Simulation summary

* amorphous In-Ga-Zn oxide (In:Ga:Zn = 10:1:1), Ga atom (with a share of the trapped electrons; neighbours O at 1.85, 1.87 and 1.96 Å; nearest metal In at 2.70 Å; 1.87 Å from the defect) at an O vacancy holding one H (charge -1; as H on metal; the missing O was bonded to 3 In and 1 Ga; nearest metals In at 1.8 Å, Ga at 1.9 Å, In at 2.4 Å, In at 2.8 Å and In at 3.4 Å): r2SCAN (remark: not checked against measurements; a learned potential made the glass; it may ionize in a larger cell; metals trap two of the electrons, and in HSE06 such forms are almost never as stable as charge +1; without the cell's charged background, about 0.2 eV higher per unit of positive charge; with the core hole its sign may differ) initial-state contribution to the Ga 1s binding energy shift from the average over Ga atoms in the defect-free film -0.01 eV, Ga 1s BE shift (initial state only, same atom, defective minus pristine) -0.06 eV
* HfZrO4 (Pc), Sc on Hf's site next to Ti on Hf's site, polar orthorhombic phase, Hf and Zr in alternate (001) planes, charge -1, atom: O with 1 Ti at 1.83 Å, 1 Zr at 2.23 Å and 1 Sc at 2.27 Å, 1.8 Å from the defect: r²SCAN ΔSCF (remark: such values missed their lab check) O 1s core-level shift relative to the same site in the perfect crystal -0.21 eV, O 1s core-level binding energy shift relative to the average over O sites in the perfect crystal -0.43 eV, initial-state component of the oxygen 1s XPS chemical shift, referenced to the same crystallographic site in the defect-free host 0.17 eV, screening contribution to the O 1s binding-energy shift with respect to the corresponding site in the pristine crystal -0.38 eV
* reaction HCOOH* → HCO* + OH* on Rh(111) precovered with 1.3 hfac per nm², 1.57 nm² cell, hfac: hexafluoroacetylacetonate: rev-vdW-DF2 (remark: this method missed its lab check on clean surfaces' barriers; the barrier may be too high, as the path starts above the reactants' lowest state) intrinsic activation energy of the surface step, from the adsorbed reactant 0.57 eV, Ea,rev (from separately adsorbed products) 0.68 eV
* the reaction Ni(CH2CHCH2)(Cp)* → Ni(Cp)* + CH2CHCH2* on Al/Ni-terminated NiAl(110) precovered with 2.1 CH3CH(CH2)CH3 per nm², 0.94 nm² cell: RPBE//rev-vdW-DF2 (remark: the path may rise further; only an estimate, as no saddle converged; the reactant is unbound in this method, so this means little) intrinsic activation energy of the surface step, from the adsorbed reactant 1.21 eV
* gaseous BMe3(NH3), name: amminetrimethylboron: G0W0@ωB97X-D3(BJ)//ωB97X-D3(BJ) negative of the energy of occupied level 7 relative to vacuum, counted from the highest, degenerate levels grouped 16.3 eV, negative of the energy of occupied level 8 relative to vacuum, counted from the highest, degenerate levels grouped 18.5 eV
* Ta (P42/mnm), Rh migration by the interstitial mechanism: r2SCAN (remark: not checked against measurements; activation energies built on it missed their lab check) Em (3D) 1.34 eV
* gas-phase adduct of VCl4 with N2H4 preceding protonolysis to V(NH2NH)Cl3 and HCl, multiplicity: doublet: ωB97M-V//ωB97X-D3(BJ) (remark: not checked against measurements) relative enthalpy ΔH at 298 K (isolated reactants taken as zero) -82.3 kJ mol⁻¹
* distorted cubic TaN(100) without adsorbates, Al atom (bonded to 3 C, and to N of the surface) of intact adsorbed AlEt3, coverage = 0.65/nm2: r²SCAN on r²SCAN+rVV10 geometries (remark: the thin slab distorts; the surface is metastable, as it has a lower form) ground-state QTAIM charge of Al 2.30 e, Bader charge on Al in the core-hole state, including the charge of the hole 2.33 e, gain in QTAIM electron population of the adsorbate due to the core hole (exaggerates the charge transfer) 0.49
* wurtzite GaN, Sc_Ga–Fe_Ga center, spin-5/2 center with charge 0 and roughly C1 symmetry: r²SCAN on HSE06 geometries sum of Fe atomic spin populations 3.97 electrons, sum of Ga atomic spin populations 0.12 electrons, sum of N atomic spin populations 0.88 electrons, sum of Sc atomic spin populations 0.03 electrons
* HBr on pristine WC(0001) with an outermost W layer, coverage 1.14 per nm², reacted: split into Br (on W) and H (on W), 1 Br-H bond opened: RPBE (remark: the same calculation in r2SCAN+rVV10 missed its lab check; other products may be lower) reactive adsorption energy relative to the gas-phase molecule (negative = exothermic) -2.83 eV
* GaSb (F-43m), magnesium on the gallium sublattice at the Sb-core 30° Shockley partial dislocation, Burgers vector 1/6⟨112⟩, line along ⟨110⟩, glide plane (111), core structure: glide set, with its core atoms paired along the line, one defect per 17.3 Å of line: r2SCAN (remark: this method missed its lab check in Si; includes the potential of a charged line, which depends on the cell) binding energy to the dislocation (positive = attractive) at a Fermi level 0.09 eV above the VBM 0.46 eV, binding energy to the dislocation (positive = attractive) at a Fermi level 0.36 eV above the VBM 0.46 eV
* wurtzite BeO (P63mc), interstitial ruthenium (Ru_i) diffusion, path: the lowest for long-range travel within one plane, charge +1: PBEsol (remark: a rival form or path lies close; not checked against measurements) volume of migration, defined as +∂Em/∂p -1.0 Å^3
* otherwise hydrogen-terminated diamond(110), reaction C2H4(g) → C2H4* (addition to dangling bonds; one C atom bonds to the bare site) at a bare C atom, neighbouring C atom carrying H, lateral cell area 1.07 nm²: HSE06-D3(BJ)//r²SCAN+rVV10 (remark: r2SCAN+rVV10 missed its lab check on barriers) Ea from the adsorbed state 0.60 eV, ETS relative to separated reactants 0.37 eV, reverse activation energy 0.51 eV, ΔE‡_overall, largest rise from any state to a subsequent one 0.60 eV
* second intermediate in the aqueous oxidation of the Ga-P bond of Ga(OH)2(H2O)-PH2 (a cluster model of GaP) by H2O2 with H3O⁺, 3 further explicit waters, etchant at 1 mol/L, its parts already together, multistep oxidation; at this point: with the bond whole and a new group other than water on the metal: ωB97M-V/SMD//B3LYP-D4 Wiberg bond order between the central Ga and the leaving P 0.51, intrinsic atomic orbital (IAO) charge on the Ga center 1.16 e, IAO partial charge of the leaving phosphorus atom 0.27 e
* V_As–2H complex near the Al2O3/As-terminated GaAs(001) interface, 0.7 Å below the upper Al2O3/As-terminated GaAs(001) interface (interface 1), in the GaAs: r2SCAN (remark: one site in one model; includes a wider rearrangement of the stack; the defect moves or rebonds away from this site; not checked against measurements) Eb relative to 2 free H atoms (positive if bound), at fixed charge q = -1 5.66 eV, energy gained on binding 2 isolated hydrogen atoms, Fermi level at mid-gap of GaAs 5.66 eV, binding energy vs. 2 free H atoms (bound if > 0), Fermi energy at the conduction-band minimum of GaAs 5.66 eV
* amorphous InZnO_x (In/Zn = 5/1), In atom (bonded to 6 O; 2.57 Å from the defect) at an O vacancy (charge +2; the missing O was bonded to 4 In; nearest metals In at 2.4 Å, In at 2.4 Å, In at 2.5 Å, In at 2.6 Å and Zn at 3.7 Å): HSE06 on r²SCAN geometries (remark: such values missed their lab check, which had only other elements; a learned potential made the glass) ¹¹⁵In quadrupolar coupling constant C_Q -166 MHz
* Si2V (P6222), free-standing [2-1-10] NW (diameter 1.17 nm), modeled as a periodic V13Si26 cell of 39 atoms: PBEsol on rescaled r²SCAN geometries (remark: partly reconstructed from the ideal cut) Fermi-level DOS per atom 0.559 states/(eV atom)
* regular Si-O bond near the interface of SiO2-covered polar 4H-SiC faces (model 3), 0.2 Å into the amorphous SiO2 from interface 1, the Si face, (0001), of 4H-SiC against SiO2, total charge 0, reaction: Si-O + H2O → Si-OH + H-O: r²SCAN + transition-state theory with a kT/h prefactor (remark: one path at one site in one model; a route with other bond changes is lower; HSE06 and r2SCAN have different tops; r2SCAN's zero-point terms may not suit the hybrids; not checked against measurements) decadic logarithm of the forward rate constant in 1/s, corrected for zero-point energy, at 125 °C -9.3, decadic logarithm of the forward rate constant in 1/s, corrected for zero-point energy, at 400 °C 0.0, log10 k_−1 (k_−1 in s⁻¹, reverse step, ZPE-corrected) at 125 °C -12.1, log10 k_−1 (k_−1 in s⁻¹, reverse step, ZPE-corrected) at 400 °C -1.6
* wurtzite AlN (P63mc), Si_Al–Sc_Al center, most favourable atomic arrangement for each defect charge: HSE06 (remark: not checked against measurements) lowest principal elastic dipole moment at charge +1 and EF = Ev (positive sign: defect expands the lattice) 1.7 eV, middle eigenvalue of the elastic dipole tensor, charge state +1, EF at the valence band maximum (positive for lattice expansion) 4.1 eV, largest principal value of the elastic dipole tensor in charge state +1 with the Fermi level at the VBM (positive for lattice expansion) 7.3 eV
* the reaction Co(tmeda)(C2H5)Cl* → Co(tmeda)(C2H4)Cl* + H* on Co(0001), tmeda: tetramethylethylenediamine: harmonic transition-state theory on RPBE//rev-vdW-DF2 (remark: a bond is so stretched that an adsorbate may be little more than its pieces; the barrier may be far too high, as the path may not begin at the reactant's lowest pose; further bonds break past the saddle) log10(k_rev/s⁻¹) at 300 °C, per site at unit coverages -3.9
* RhAl (Pm-3m), Br trapped at a vacancy of Al, Br next to 8 Rh and 6 Al, including the vacancy's formation, Br taken from HBr with release of H2, removed Al referred to the pure element: r²SCAN+rVV10 on rescaled r²SCAN geometries (remark: not checked against measurements) solution energy E_sol excluding zero-point energy 6.15 eV, energy of solution corrected for zero-point vibrations using r2SCAN frequencies 6.15 eV
* wurtzite OZn (P63mc), N_O–Ag_Zn center, charge -1, spin 1/2, about C3v symmetry, nucleus: Ag with 1 N at 2.14 Å and 3 O at 2.25 to 2.26 Å, part of the defect, 2.14 Å from the atom with the most spin: PBEsol on HSE06 geometries (remark: transition-metal guests' couplings missed their lab check; the orbital term is left out, and may be large) a_iso(¹⁰⁷Ag) -30.3 MHz, b(¹⁰⁷Ag) (A∥ = a + 2b) -24.1 MHz
* MgZn7Se8 (F-43m), B on Mg's site, an ordered alloy: r²SCAN with HSE06 band edges + a hydrogenic model with r²SCAN's band mass (remark: the host's gap may be too narrow; this method missed its lab check) (0/+) CTL above the VBM 2.47 eV, (0/+) CTL below the CBM 0.02 eV
* RuSi (Pm-3m), W_Si, element-rich limits at μi = μi(pure element) or where a vacancy formation energy reaches zero, other compounds neglected: optB86b-vdW on r²SCAN geometries (remark: not checked against measurements; may not be converged with the cell's size) heat of solution of bulk tungsten at the Ru-rich limit 2.18 eV, heat of solution of bulk tungsten at the Si-rich limit 2.78 eV
* hexagonal La2O3 (P-3m1), Bi_La, spin-polarized, total moment 1 μB at charge state -1 and 0 μB at charge state -2: HSE06 + one-dimensional multiphonon theory (remark: one charge is never the lowest (negative U); the same atoms are lower as another defect; depends on where the coupling is taken; such values missed their lab check badly, and real capture can be far faster) σn (direct multiphonon, 300 K, q = -1) 1e-16 cm², σn (direct multiphonon, 150 K, q = -1) 3.4e-17 cm², σn (direct multiphonon, 450 K, q = -1) 1.7e-16 cm², electron trapping coefficient at room temperature via direct multiphonon emission, trap charge state -1 prior to capture 1.2e-09 cm³/s, Eσ for electron capture near 300 K, initial charge state q = -1 0.04 eV
* tetragonal (P42/nmc) ZrO2 with Be on 3.12% of the cation sites and compensating vacancies on 1.56% of the O sites, clamped to the polar phase's (001) plane at -2% biaxial strain, in its own lowest orientation, one quasi-random Zr31BeO63 cell: HSE06 on r²SCAN+rVV10 geometries (remark: the same calculation in r2SCAN+rVV10 missed its lab check) energy referenced to the polar Pca21 film -14.1 meV per formula unit
* the aqueous cleavage of the Ge-Si bond of Ge(SiH3)(OH)2-SiH3 (a cluster model of SiGe) by water, 1 further explicit water, in pure water, direct path with no adduct: DLPNO-CCSD(T)/CBS//B3LYP-D4 plus ωB97M-V/SMD solvation (remark: this method missed its lab check) G(reactant complex) − G(separated reactants) at 25 °C 17.3 kJ mol⁻¹, Gibbs free energy of the transition state (Ge–O formation, Ge–Si cleavage and H transfer) relative to the separated reactants at 25 °C 181.6 kJ mol⁻¹, free energy of the product complex with respect to the isolated reactants at 25 °C -4.5 kJ mol⁻¹
* gaseous WSF4, name: tetrafluorosulfidotungsten: binary-encounter-Bethe (BEB) theory on G0W0 levels//ωB97X-D3(BJ) (remark: not checked against measurements) total electron impact ionisation cross-section at 100 eV 11.9 Å², total electron impact ionisation cross-section at 200 eV 10.4 Å², total electron impact ionisation cross-section at 500 eV 6.64 Å², total electron impact ionisation cross-section at 1000 eV 4.17 Å²
* bilayer of MoSiGeN4 (N-Si-N-Mo-N-Ge-N from the bottom) on MoSi2N4 in AbBcBbA CbBaBbC stacking, stacking listed bottom to top, anions in uppercase, layers strained to a common in-plane lattice constant: LDA (remark: not checked against measurements) computed electronic band gap 1.51 eV
* zincblende SeZn (F-43m), V_Zn–In_Zn center, charge -1, atom: Se with 3 Zn at 2.38 to 2.39 Å, 2.3 Å from the defect: PBEsol ΔSCF on r²SCAN geometries (remark: such values missed their lab check, which had only other elements) Se 3d core-level binding energy shift from the defect-free crystal -1.00 eV
* alpha-quartz O2Si, K_i–Al_Si center, most favourable atomic arrangement for each defect charge: HSE06 (remark: depends on the cell's size; not checked against measurements) relaxation volume of the defect with charge +1, electron chemical potential at the VBM 41.4 Å^3, V_rel (q = +1, EF = CBM) 58.3 Å^3
* parallel bilayer of H-WTe2 on SnS2 in AbC CaC stacking, stacking listed bottom to top, anions in uppercase, layers strained to a common in-plane lattice constant: rev-vdW-DF2 (remark: not checked against measurements; rough, as the gap is nearly or fully closed; sensitive to the choice of valence shells) energy relative to AbC AbA stacking 83.04 meV per unit cell, interlayer spacing d (between the facing atomic planes) 3.878 Å